formula; case; method; remark; energy of the proposed path's top above the adsorbed reactant [eV]
MoBr4(ads) → MoBr3(ads) + Br(ads) on Mo(110) at a Br precoverage of 5.3 nm⁻²; 1.12 nm² cell; rev-vdW-DF2; "this method missed its lab check on clean surfaces' barriers; it may split as it lands; the barrier may be too high, as the path starts above the reactants' lowest state; no saddle, and the path may rise further"; 0.45